Computed values

Q: What does r2SCAN give for carbon substituting for silicon at the Σ3 (112)[11̄0] symmetric tilt grain boundary in fluorite CoSi₂ (X_Si substitutional at the GB, distance to GB plane 0.7 Å, one X atom per 1.04 nm²) (remark: not checked against measurements)?
A: The segregation energy from a substitutional site in bulk CoSi2 (negative if bound) is -0.17 eV.